Calculated properties

- Sc3Ni4Ge4 (Immm, No. 71), (100) slab, outermost layer Sc3Ni4Ge4, subsurface Sc3Ni4Ge4: DFT-r2SCAN surface energy per unit area 1.91 J/m^2
- NiAl3 (Pnma, No. 62), neutral nickel vacancy (VNi), Ni-rich: DFT-r2SCAN defect formation enthalpy ΔHf 2.33 eV
- BaAg2SiSe4 (I-42m, No. 121): r2SCAN+rVV10 E_hull 0.0 meV per atom, crystal binding energy relative to isolated atoms 3.94 eV/atom, crystal density 5.63 g/cm³ [experiment: density = 5.631 g/cm³ (tetragonal, calculated from X-ray cell)]
- YMgIn (P-62m, No. 189), neutral yttrium vacancy (VY), Y-rich: DFT-r2SCAN unrelaxed E_form 2.99 eV
- Ba4TiN4 (P-1), Ta on Ti's site: r2SCAN with HSE06 band edges donor ionization energy (+/0) 0.02 eV
- ordered Hf0.5Zr0.5O2 (Pc, No. 7), fluorine-titanium pair (FO–TiHf), ordered alloy structure: PBE0 double donor level (2+/+) above Ev 0.92 eV, donor level (+/0) above Ev 3.74 eV, acceptor ionization energy (0/−) 5.21 eV
- α-Al2O3, germanium-magnesium pair (GeAl–MgAl): PBE0 (remark: some electrons of Ge_Al–Mg_Al(-4) may be the host's own; some electrons of Ge_Al(-3) may be the host's own) binding energy of the complex (Ge_Al^{3-} + Mg_Al^{-} -> (Ge_Al–Mg_Al)^{4-}, > 0 is attractive) -0.94 eV
- BaPt2S3 (P41212, No. 92), phosphorus substituting for sulfur (PS), at (0.74, 0.74, 0) on Wyckoff site 4a, growth optimized to form this defect: r2SCAN with HSE06 band edges energy of formation for net charge -1 with the electron chemical potential at the VBM 1.24 eV